DFT results

| crystal | space group | system | theory | result |
|---|---|---|---|---|
| cubic CuRh2O4 | - | +1% (001) biaxial strain | MACE-MPA-0 (machine-learned potential) | total energy per atom referenced to zero strain 0.575 meV/atom; mean in-plane stress σ∥ (positive = tensile) 0.828 GPa |
| Sc3Al2InN6 | P1 | Cm order | PBEsol | V/N 10.5 Å3/atom |